Computed values

- WO3 [P21/c], Er on W's site: DD-RSH-CAM (remark: 4f levels left out) (+/0) level relative to the valence band maximum 1.44 eV, (+/0) level's depth below the conduction band minimum 2.42 eV
- isolated Mg adatom at the B-type step (triangular microfacet) on Pt(111): RPBE (remark: the same calculation in r2SCAN+rVV10 missed its lab check on metal adatoms; the program warned about an electronic state) adsorption energy at the step foot, relative to the free atom (negative = bound) -3.174 eV
- Ga$_2$S$_3$ monolayer (α-In$_2$Se$_3$ prototype), at +2% biaxial strain, in a form with both metals fourfold, on the polar form's lattice: DFT (PBEsol) (remark: not checked against measurements) energy measured from that of the polar configuration 94.22 meV per 5-atom cell
- a single Sn adatom at an A step (with a square microfacet) of Ag(111): transition-state theory on r²SCAN+rVV10 (remark: this method missed its lab check on barriers; the prefactor is assumed, and may be tenfold off; only a scale, as the barrier is under 3 kT) rate constant k(25 °C) per path for descent of the step by the exchange mechanism 4.8e+11 s⁻¹, rate constant k(100 °C) per path for descent of the step by the exchange mechanism 6e+11 s⁻¹, rate constant k(250 °C) per path for descent of the step by the exchange mechanism 7.7e+11 s⁻¹, rate constant k(400 °C) per path for descent of the step by the exchange mechanism 8.9e+11 s⁻¹